reaction Pt(CH3)2(cod)* → Pt(CH2)(CH3)(cod)* + H* on Pt(111), cod: 1,5-cyclooctadiene / harmonic transition-state theory on rev-vdW-DF2 (remark: this method missed its lab check on barriers; it probably has a faster way to split) / decadic logarithm of the forward rate coefficient in s⁻¹ at 200 °C 5.7 / decadic logarithm of the forward rate coefficient in s⁻¹ at 300 °C 7.0 / decadic logarithm of the forward rate coefficient in s⁻¹ at 400 °C 7.9 / base-10 logarithm of the reactive sticking coefficient at 300 °C 0.0
BH$_2$OC(CH$_3$)(CHC(CH$_3$)(O))(a) → BHOC(CH$_3$)(CHC(CH$_3$)(O))(a) + H(a) on ruthenium(10$\bar{1}$1) / harmonic transition-state theory on rev-vdW-DF2 (remark: this method missed its lab check on barriers; a lower, chelated state may have been missed; further bonds break past the saddle) / decadic logarithm of the forward rate coefficient in s⁻¹ at 200 °C 13.0 / decadic logarithm of the forward rate coefficient in s⁻¹ at 300 °C 13.1 / decadic logarithm of the forward rate coefficient in s⁻¹ at 400 °C 13.1
the reaction CH3CH2OH* → CH2CH2OH* + H* on Ir(111) precovered with 7.8 CO per nm², 1.03 nm² cell / harmonic transition-state theory on r²SCAN+rVV10//rev-vdW-DF2 (remark: the same calculation in rev-vdW-DF2 missed its lab check on clean surfaces' barriers; the layer rearranges into a higher form than its reference, and a lower one may exist; the barrier may be too high, as the path starts above the reactants' lowest state) / decadic logarithm of the forward rate coefficient in s⁻¹ at 200 °C 1.3 / decadic logarithm of the forward rate coefficient in s⁻¹ at 300 °C 3.2 / decadic logarithm of the forward rate coefficient in s⁻¹ at 400 °C 4.5 / log10 of the reverse rate coefficient in s⁻¹ per surface site at 300 °C, for unit coverages of the reacting species 5.8
elementary step SiH$_2$I$_2$* → SiH$_2$I* + I* on the Si termination of tetragonal MoSi$_2$(112) at 14.5 nm⁻² F precoverage, 1.24 nm² cell / harmonic transition-state theory on optB88-vdW//rev-vdW-DF2 (remark: the same calculation in rev-vdW-DF2 missed its lab check on clean surfaces' barriers; the surface itself rearranges; an adsorbed state may be short-lived; the layer has a lower arrangement that the search missed; the layer rearranges into a higher form than its reference, and a lower one may exist; may include a further rebuilding of the surface; only an estimate, as no saddle converged) / decadic logarithm of the forward rate coefficient in s⁻¹ at 200 °C -36.7 / decadic logarithm of the forward rate coefficient in s⁻¹ at 300 °C -28.2 / decadic logarithm of the forward rate coefficient in s⁻¹ at 400 °C -22.2